Calculated properties

SnGe4Si11 (F-43m, cubic) | r2SCAN+rVV10 | theoretical density 3.49 g/cm³ | formation energy with respect to competing phases 52 meV per atom | E_coh 4.49 eV/atom
Fe2Pt3Al (P2_1/m, monoclinic) | r²SCAN | volume per atom 14.0 Å3/atom
AgTiTaO5 (C2/m, monoclinic) | r²SCAN | theoretical density 5.80 g/cm³ | formation energy with respect to competing phases 26 meV per atom | E_coh 6.33 eV/atom
TaO(AsO4) (P4_12_12, tetragonal) | r²SCAN | volume per atom 15.6 Å3/atom
Li2MgC3 (P-4n2, tetragonal) | r2SCAN+rVV10 | theoretical bandgap 1.80 eV
FeScSi2O7 (C2, monoclinic) | r2SCAN+U | theoretical density 3.67 g/cm³ | formation energy with respect to competing phases 26 meV per atom
TaPt (Pmma) | r²SCAN | volume per atom 16.2 Å3/atom
nickel(II) perrhenate (P-3m1, trigonal) | r2SCAN+U+rVV10 | volume per atom 15.2 Å3/atom